Simulation summary

| crystal | symmetry | theory | direction-averaged hole mass m_h (harmonic mean) [m₀] |
|---|---|---|---|
| Mg2Cd2ZnS3Se2 | P1 | GGA-PBE | 0.704 |